Ru(tmm)(CO)3 adsorbed on Ru(10-11), tmm: trimethylenemethane
functional: RPBE//rev-vdW-DF2
remark: the same calculation in rev-vdW-DF2 missed its lab check
adsorption energy (negative if bound): -1.70 eV
formation energy (against Ru(s), CH4(g), H2O(g) and H2(g)): 9.10 eV

SiMe3(NMe2) adsorbed on α-cristobalite SiO2(101) with 4.9 single silanols per nm², adsorbed without dissociation, 0.61/nm²
functional: ωB97M-V//r²SCAN+rVV10
remark: the same calculation in r2SCAN+rVV10 missed its lab check
adsorption energy (negative if bound): -0.98 eV

W(CO)₆ on an a-HfO₂ surface with an OH density of 6.7 nm⁻², adsorbed without dissociation, 0.84/nm²
functional: r²SCAN+rVV10
remark: not checked against measurements; one small patch, and a learned potential made the glass
adsorption energy (negative if bound): -0.76 eV

imidazole adsorbed on Si(100)-(2×1), with one Cl on each dimer atom, adsorbed without dissociation, 0.85/nm²
functional: rev-vdW-DF2//r²SCAN+rVV10
remark: not checked against measurements; a bond of the surface opens
adsorption energy (negative if bound): -0.50 eV

PhEt adsorbed on hydroxylated α-Al2O3(0001), with 15.3 bridging OH per nm², adsorbed without dissociation, 0.73/nm²
functional: ωB97M-V//r²SCAN+rVV10
remark: not checked against measurements
adsorption energy (negative if bound): -0.75 eV

AlH₃(N(CH₃)₃) on the Al/Ir termination of IrAl(110)
functional: rev-vdW-DF2
remark: this method missed its lab check
adsorption energy (negative if bound): -3.66 eV
formation energy (against Al(s), CH4(g), NH3(g) and H2(g)): -1.06 eV

adsorbed CO on bare Co(0001), adsorbed without dissociation, 1.19/nm²
functional: vdW-DF2
remark: the same calculation in r2SCAN+rVV10 missed its lab check
adsorption energy (negative if bound): -1.03 eV

MoO₂Cl₂ adsorbed on the Mo(110) surface precovered with 3.6 × 10^14 C₂H₅/cm², A = 1.12 nm²
functional: r²SCAN+rVV10//rev-vdW-DF2
remark: the same calculation in rev-vdW-DF2 missed its lab check on clean surfaces; it may split as it lands
adsorption energy (negative if bound): -5.05 eV
change in adsorption energy from the clean surface (positive if weaker): 0.52 eV